Q: What does DFT-PBEsol give for TiSi2O6 (C2) (+2.4% uniaxial strain along [010])?
A: The mean atomic volume is 15.1 Å^3/atom.

Task: estimate the DFT-PBEsol result for ordered Ba0.5Ca0.5Al2O4 (Pm) (-1.5% biaxial strain parallel to (100)).
Answer: mean atomic volume 11.0 Å^3/atom